Calculated properties

Compound  System  Functional  Remark  E_ads of the molecule (negative = bound) [eV]
a-Si3N4 with 4.3 NH2/nm² and 4.3 NH/nm²  tetrakis(dimethylamido)hafnium adsorbed on a full inhibitor layer of benzoic acid (bound by PhCOOH + NH2* → C7H5O2* + NH3; 4.3 per nm²), less one molecule per cell,, supercell area of 1.16 nm²  ωB97M-V//r2SCAN+rVV10  not checked against measurements; one patch of a glass that a learned potential made; the slab has a lower form  -0.82
a-HfO2 (6.7 OH/nm²)  tetrakis(dimethylamido)hafnium adsorbed on a full inhibitor layer of imidazole (bound by imidazole + OH* → C3H3N2* + H2O; 3.3 per nm²), less one molecule per cell,, supercell area of 1.19 nm²  rev-vdW-DF2//r2SCAN+rVV10  not checked against measurements; a better pose may have been missed; one patch of a glass that a learned potential made  -1.06
bare Ru(0001)  bis(ethylcyclopentadienyl)ruthenium adsorbed on a full inhibitor layer of (3-aminopropyl)triethoxysilane (bound by APTES → SiC9H22NO3* + ½ H2; 1.3 per nm²), less one molecule per cell,, 1.57 nm² cell  rev-vdW-DF2//r2SCAN+rVV10  not checked against measurements  -1.41
bare TiN(100) slab  (cyclopentadienyl)indium adsorbed on a full inhibitor layer of aniline (bound by aniline → C6H6N* + ½ H2; 4.5 per nm²), supercell area of 1.78 nm²  rev-vdW-DF2//r2SCAN+rVV10  not checked against measurements; its electronic state is in doubt  -0.26
bare Co(0001) surface  MoCl5 adsorbed on a full inhibitor layer of butylphosphonic acid (bound by BuPO3H2 → PC4H10O3* + ½ H2; 5.4 per nm²), supercell area of 1.47 nm²  rev-vdW-DF2//r2SCAN+rVV10  not checked against measurements; the adsorbed precursor is ionized, so this holds only at about one per cell  -0.80
a-SiO2 (4.1 OH/nm²)  tricarbonyl(trimethylenemethane)ruthenium adsorbed on a full inhibitor layer of benzoic acid (bound by PhCOOH + OH* → C7H5O2* + H2O; 3.4 per nm²), less one molecule per cell,, supercell area of 1.45 nm²  rev-vdW-DF2//r2SCAN+rVV10  not checked against measurements; one patch of a glass that a learned potential made; the slab has a lower form  -0.76
bare Cu(111) surface  tricarbonyl(1,3-cyclohexadiene)ruthenium adsorbed on a full inhibitor layer of pyridine (bound by pyridine → C5H4N* + ½ H2; 4.7 per nm²), less one molecule per cell,, supercell area of 1.48 nm²  rev-vdW-DF2//r2SCAN+rVV10  not checked against measurements  -0.57
amorphous Al2O3 slab terminated by 7.2 F per nm²  tricarbonyl(trimethylenemethane)ruthenium adsorbed on a full inhibitor layer of (dimethylamino)trimethylsilane (bound by SiMe3(NMe2) → SiMe3(NMe2)*; 0.9 per nm²), supercell area of 1.11 nm²  ωB97M-V//r2SCAN+rVV10  not checked against measurements; one patch of a glass that a learned potential made; the slab has a lower form  -0.94
(0001) surface of wurtzite CoO bearing 5.7 bridging OH groups per square nanometre, representing cobalt native oxide  tricarbonyl(trimethylenemethane)ruthenium adsorbed on a full inhibitor layer of 3-hexyne (bound by hexyne + H* → C6H11*; 2.8 per nm²), supercell area of 1.40 nm²  rev-vdW-DF2//r2SCAN+rVV10  not checked against measurements; this method nearly closes the oxide's gap  -0.31
OH-terminated disordered RuO2 layer on Ru(0001) at 3.8 OH/nm², modelling native ruthenium oxide  tetrakis(dimethylamido)hafnium adsorbed on a full inhibitor layer of bis(dimethylamino)dimethylsilane (bound by SiMe2(NMe2)2 + H* → SiC4H12N* + C2H7N; 1.9 per nm²), supercell area of 1.57 nm²  rev-vdW-DF2//r2SCAN+rVV10  not checked against measurements; a surface atom is drawn up, over an unknown barrier; includes a rearrangement of the surface; its electronic state is in doubt; one patch of a glass that a learned potential made  -0.70
amorphous WO3 with 4.1 OH/nm² (model of the native oxide on W)  H2 adsorbed on a full inhibitor layer of ethanol (bound by EtOH + OH* → C2H5O* + H2O; 3.4 per nm²), supercell area of 1.46 nm²  HSE06-D3(BJ)//r2SCAN+rVV10  r2SCAN+rVV10 missed its lab check on layers' densities and losses; one patch of a glass that a learned potential made  -0.12
a-MoO3 with 4.1 OH/nm² (Mo native oxide model)  bis(ethylcyclopentadienyl)ruthenium adsorbed on a full inhibitor layer of butylphosphonic acid (bound by BuPO3H2 + OH* → PC4H10O3* + H2O; 3.4 per nm²), less one molecule per cell,, supercell area of 1.46 nm²  rev-vdW-DF2//r2SCAN+rVV10  not checked against measurements; may be too low, as electrons probably enter the slab's coarsely sampled conduction band; one patch of a glass that a learned potential made; the reference layer relaxed to a lower form  -0.98
bare Mo(110) surface  dicarbonyl(methylcyclopentadienyl)(nitrosyl)molybdenum adsorbed on a full inhibitor layer of aniline (bound by aniline → C6H6N* + ½ H2; 2.6 per nm²), less one molecule per cell,, supercell area of 1.54 nm²  optB88-vdW//r2SCAN+rVV10  not checked against measurements; the adsorbed molecule has taken so much charge that it has all but reacted  -5.60
OH-terminated wurtzite ZnO(0001) with a bridging hydroxyl density of 5.6 nm⁻²  HfCl4 adsorbed on a full inhibitor layer of (dimethylamino)trimethylsilane (bound by SiMe3(NMe2) + H* → SiC3H9* + C2H7N; 2.8 per nm²), less one molecule per cell,, supercell area of 1.44 nm²  HSE06-D3(BJ)//r2SCAN+rVV10  not checked against measurements; includes a rearrangement of the surface; the polar slab has an unscreened field  -3.90
amorphous Ta2O5 with 4.7 OH per nm², carrying the product of O-H* + MoO2Br2 → O-MoO2Br* + HBr  H2 adsorbed, 1.27 nm² cell  HSE06-D3(BJ)//r2SCAN+rVV10  not checked against measurements; one patch of a glass that a learned potential made; the precursor's own reaction is doubtful; the reference surface relaxed to a lower form; the slab has a lower form  -0.13
bare Pt(111) surface  tetrakis(dimethylamido)hafnium adsorbed on a full inhibitor layer of pyridine (bound by pyridine → C5H4N* + ½ H2; 4.2 per nm²), supercell area of 1.67 nm²  optB88-vdW//r2SCAN+rVV10  not checked against measurements  -0.87
hydroxylated m-ZrO2(-111), bridging OH coverage 4.5 nm⁻²  tetrakis(dimethylamido)hafnium adsorbed on a full inhibitor layer of acetylacetone (enol) (bound by Hacac + OH* → C5H7O2* + H2O; 3.0 per nm²), less one molecule per cell,, supercell area of 1.33 nm²  rev-vdW-DF2//r2SCAN+rVV10  not checked against measurements; the reference layer relaxed to a lower form  -0.76
bare W2N(001) (tetragonal, β-Mo2N-type)  MoCl5 adsorbed, supercell area of 1.46 nm²  r2SCAN+rVV10  not checked against measurements; the slab has a lower form  -8.21
bare TaN(100) (cubic, distorted)  Mo(C6H6)2 adsorbed, supercell area of 1.54 nm²  RPBE//r2SCAN+rVV10  not checked against measurements; a lower, reacted state exists; a structure isn't fully relaxed; its electronic state is in doubt; the ideal slab's distortion is peculiar to this cell  0.92
Si(100)-(2×1), with one H on each dimer atom, carrying the product of Si-H* + MoO2Cl2 → Si-MoO2Cl* + HCl (with one of its O inserted into a bond of the surface)  H2 adsorbed, 1.18 nm² cell  r2SCAN+rVV10  not checked against measurements; a structure isn't fully relaxed; the precursor's own reaction is doubtful  -0.22
Cu2O(100) with 5.6 bridging OH per nm² (a model of copper's native oxide), carrying the product of O-H* + Ru(EtCp)(NC4H4) → O-Ru(EtCp)* + pyrrole  H2 adsorbed, supercell area of 1.43 nm²  r2SCAN+rVV10  not checked against measurements; the precursor's own reaction is doubtful  -0.12